Computed values

When Ta-for-Si substitution at the Σ5 (310)[001] STGB of fluorite-structured CoSi₂ (GB solute coverage = 1.12 atoms nm⁻²) is calculated with r²SCAN (remark: a lower structure may exist), the min. Ta-Co interatomic distance, d_min is 2.53 angstrom, the min. Ta-Si interatomic distance, d_min is 2.54 angstrom, the Bader charge on the tantalum solute is 1.24 e and the additional expansion perpendicular to the boundary plane vs. the clean boundary is -0.02 angstrom.